Q: What does rev-vdW-DF2//r2SCAN+rVV10 give for HfCl4 adsorbed on a full inhibitor layer of (dimethylamino)trimethylsilane (bound by SiMe3(NMe2) → SiC5H14N* + ½ H2; 2.2 per nm²), less one molecule per cell, on clean (10-10) surface of ruthenium (A = 0.92 nm² per cell) (remark: not checked against measurements; its electronic state is in doubt; r2SCAN+rVV10's magnetism here may be an artefact)?
A: The molecular adsorption energy (negative if bound) is -3.23 eV.

Task: estimate the r2SCAN+rVV10 result for tris(acetylacetonato)rhodium adsorbed on pristine TiN(100) (A = 1.78 nm² per cell) (remark: not checked against measurements; crowded by its periodic images; the adsorbed molecule has a nearly broken bond).
Answer: molecular adsorption energy (negative if bound) -4.48 eV